compound  symmetry  case  theory  remark  result
MnCeGe  P4/nmm  -  r²SCAN  -  magnetic moment per atom 0.00 μ_B/atom
Mg<sub>2</sub>Ba<sub>2</sub>Sb<sub>2</sub>Te  R-3m  -  r2SCAN+rVV10  -  magnetic moment per atom 0.00 μ_B/atom
FeWGe  F-43m  -  r2SCAN+rVV10  -  magnetic moment per atom 0.00 μ_B/atom
IrCo<sub>2</sub>Ta  I4/mmm  -  r²SCAN  -  ΔH<sub>f</sub> -0.29 eV/atom
TiZn<sub>2</sub>GeO<sub>6</sub>  R3  -  HSE  -  theoretical bandgap 4.51 eV
Ga<sub>3</sub>Ru<sub>2</sub>Mn  P4/mmm  neutral vacant Mn site  r²SCAN  -  M<sub>tot</sub>(with vacancy) − M<sub>tot</sub>(pristine) 4.05 Bohr magnetons
Zr<sub>2</sub>Sc<sub>3</sub>Tl<sub>2</sub>N<sub>4</sub>  P-3m1  -  r²SCAN  -  mass density 7.99 g/cm3; decomposition energy (negative if stable) 109 meV atom⁻¹; cohesive energy E<sub>c</sub> 5.76 eV/atom; density of states at the Fermi level 0.35 per eV per atom
Pt<sub>7</sub>Ti<sub>6</sub>Ge<sub>5</sub>Sb<sub>2</sub>  P1  -  r²SCAN  -  magnetic moment per atom 0.00 μ_B/atom
GeTeSe  Pna2<sub>1</sub>  -  HSE  -  theoretical E<sub>g</sub>^dir 1.55 eV; theoretical band-gap energy (incl. SOC) 1.29 eV
Zr<sub>6</sub>ON<sub>2</sub>  Pnnm  (113) facet  r²SCAN  -  surface formation energy 1.83 J m⁻²
In<sub>7</sub>HgCu<sub>7</sub>BaO<sub>16</sub>  C2/m  -  HSE  -  theoretical bandgap 1.70 eV
HfScCaN<sub>3</sub>  P3<sub>1</sub>12  -  r²SCAN  -  volume 12.4 Å³ per atom
Cr<sub>9</sub>CoCa<sub>10</sub>O<sub>40</sub>  I-4m2  element: O  r2SCAN+U  -  E<sub>f</sub>(V_O) at the surface -0.67 eV
UB<sub>6</sub>O<sub>12</sub>  R-3  -  r²SCAN  -  ΔH<sub>f</sub> -2.62 eV/atom
L12 SnNi<sub>3</sub>  -  -  r²SCAN  -  shear elastic modulus 86 GPa; Young's modulus (Y) 224 GPa
AlCuSi<sub>2</sub>P<sub>4</sub>  I-4  -  HSE  -  magnetic moment per atom 0.00 μ_B/atom
In<sub>2</sub>TeSe  P-6m2  -  HSE  -  theoretical bandgap 0.70 eV
Ni5Zn8  I-43m  (110) surface, no spin  r²SCAN  -  surface formation energy 1.53 J m⁻²
WCu<sub>2</sub>Te<sub>4</sub>  I-42m  -  DD-r2SCANH with spin-orbit coupling  -  DD-r²SCANH E<sub>g</sub>(min. direct) − E<sub>g</sub>(fundamental) 0.24 eV
TiCuGe  I4/mmm  (114) surface  r²SCAN  -  WF 4.10 eV
Cs<sub>2</sub>Se<sub>3</sub>S  P2<sub>1</sub>/c  -  r2SCAN+rVV10  -  volume 36.6 Å³ per atom
WGe  P2<sub>1</sub>3  -  r²SCAN  -  bulk modulus 224 GPa
Ti<sub>2</sub>ZrN<sub>3</sub>  Immm  -  r²SCAN  -  magnetic moment per atom 0.00 μ_B/atom
ZnGeO3  C2/c  -  r2SCAN+U, scaled to measurement  -  Mn²⁺ luminescence energy from r2SCAN+U 1.87 eV
Hf<sub>3</sub>Y<sub>5</sub>N<sub>8</sub>  R-3m  interstitial H  r²SCAN  -  single-atom hydrogen binding energy in the host -0.65 eV; volume change on inserting one H atom 3.8 Å3; ΔM<sub>tot</sub> of the cell on adding one H atom 0.00 Bohr magnetons
Cr<sub>3</sub>Fe<sub>2</sub>O<sub>12</sub>  C2/c  -  r2SCAN+U+rVV10  -  mass density 3.05 g/cm3; decomposition energy (negative if stable) 99 meV atom⁻¹
Y3AuO6  C2/m  -  r²SCAN  -  magnetic moment per atom 0.00 μ_B/atom
AlWGe  P3<sub>2</sub>12  (11-21) facet  r²SCAN  -  surface formation energy 1.89 J m⁻²
B2 AlSc  Pm-3m  temperature: 300  Boltzmann equation in r2SCAN  without scattering by electrons; metallic, and in good metals electrons carry most of the heat; the lattice part leaves out scattering by electrons, so may be too high  lattice thermal conductivity (κ<sub>xx</sub> + κ<sub>yy</sub> + κ<sub>zz</sub>)/3 at 300 K (r2SCAN, BTE) 15.47 W m-1 K-1; lattice thermal conductivity along the least conductive direction at 300 K (BTE, r2SCAN) 15.47 W m-1 K-1; κ<sub>L</sub> anisotropy (max/min) at 300 K from the r²SCAN phonon BTE 1.00
Na<sub>2</sub>CaMn<sub>2</sub>GeV<sub>2</sub>O<sub>12</sub>  I4<sub>1</sub>/acd  -  r²SCAN  -  mass density 4.03 g/cm3; decomposition energy (negative if stable) 0 meV atom⁻¹; cohesive energy E<sub>c</sub> 5.32 eV/atom
HfTa3Si2  Cmmm  -  r²SCAN  -  ΔH<sub>f</sub> -0.65 eV/atom
TiGe  P2<sub>1</sub>3  -  r²SCAN  -  volume 16.3 Å³ per atom